With r²SCAN with HSE06 band edges, we obtain for a tantalum dopant on a carbon site (Ta_C) in 3C-SiC (space group F-43m) a highest thermodynamically stable charge state of 3 e and a lowest value of q among the stable charge states of 0.00 e.